DFT results

Crystal  System  Functional  Remark  Reaction energy from the separated reactants to the adsorbed products [eV]
amorphous HfO2 with 6.7×10¹⁴ OH/cm²  reaction [C2H2N3]* + HfCp(NMe2)3 → NMe2* + [C2H2N3]Hf(C5H5)(NMe2)2* (HfCp(NMe2)3 = (cyclopentadienyl)tris(dimethylamido)hafnium) at a full inhibitor layer of 1,2,4-triazole (bound by triazole + OH* → C2H2N3* + H2O; 4.2 per nm²), 1.19 nm² periodic slab model  rev-vdW-DF2//r2SCAN+rVV10  not checked against measurements; one patch of a glass that a learned potential made  -0.33